First-principles data

[PBEsol] WGeSi (Cmmm), neutral Ge vacancy defect (VGe), 36-atom cell: near-Fermi-level density of states (DOS, window half-width ≈ 0.4 eV) = 0.287 states/eV per atom
[LDA] ordered Si0.5Ge0.25Sn0.25 (P3m1), As incorporated on the Ge sublattice (AsGe) (next to 1 Si and 3 Sn), 1 in 8: near-Fermi-level density of states (DOS, window half-width ≈ 0.4 eV) = 0.146 states/eV per atom
[r²SCAN] Co3Ni2Si10 (C2/m): near-Fermi-level density of states (DOS, window half-width ≈ 0.4 eV) = 0.192 states/eV per atom
[PBEsol] LiAl (R-3m), Mg substituting for Li, under +2% of biaxial strain in the (111) plane, 6.25% Mg: near-Fermi-level density of states (DOS, window half-width ≈ 0.4 eV) = 0.215 states/eV per atom
[PBE] NbP (P63/mmc): near-Fermi-level density of states (DOS, window half-width ≈ 0.4 eV) = 0.413 states/eV per atom
[PBEsol] NiPd (P-3m1): near-Fermi-level density of states (DOS, window half-width ≈ 0.4 eV) = 1.556 states/eV per atom, spin polarisation near the Fermi level = -49.86 %, highest spin magnetic moment among all atomic sites = 0.807 Bohr magnetons
[PBEsol] HfTa3C4 (P-43m): near-Fermi-level density of states (DOS, window half-width ≈ 0.4 eV) = 0.333 states/eV per atom, Voigt–Reuss–Hill shear modulus = 80.94 GPa, Hill Young's modulus EH = 216.4 GPa, highest Γ-point phonon frequency of the simulation cell = 757.0 1/cm, ΔH_mix relative to HfC (F-43m) and TaC (F-43m) = -24.89 meV atom⁻¹
[PBEsol] ordered W0.75Mo0.25 (Cmmm) (remark: doubtful): near-Fermi-level density of states (DOS, window half-width ≈ 0.4 eV) = 0.520 states/eV per atom
[PBE+D3(BJ)] Sn2S2SeTe (P3m1), P incorporated on the S sublattice (PS) (site 3 of 4), 1 in 12: near-Fermi-level density of states (DOS, window half-width ≈ 0.4 eV) = 0.259 states/eV per atom
[LDA] titanium monosilicide (Cmmm): near-Fermi-level density of states (DOS, window half-width ≈ 0.4 eV) = 0.618 states/eV per atom
[PBE+D3] Ag3Cu3Sn2 (Pmm2): near-Fermi-level density of states (DOS, window half-width ≈ 0.4 eV) = 0.266 states/eV per atom
[r²SCAN] W2MoGeSi5 (Cm), neutral Si vacancy (next to 3 Ge, 1 Mo, 2 Si and 4 W), 27-atom cell: near-Fermi-level density of states (DOS, window half-width ≈ 0.4 eV) = 0.356 states/eV per atom
[r²SCAN] Ba2HfTaO6 (P4/mmm): near-Fermi-level density of states (DOS, window half-width ≈ 0.4 eV) = 0.193 states/eV per atom
[WC] CaCu2Pt3 (Cmmm): near-Fermi-level density of states (DOS, window half-width ≈ 0.4 eV) = 0.623 states/eV per atom
[r²SCAN] LaIr3Ge2 (P6/mmm), neutral La vacancy, 36-atom cell: near-Fermi-level density of states (DOS, window half-width ≈ 0.4 eV) = 0.380 states/eV per atom
[LDA] MoMn2Si (Fm-3m) (remark: doubtful): near-Fermi-level density of states (DOS, window half-width ≈ 0.4 eV) = 0.496 states/eV per atom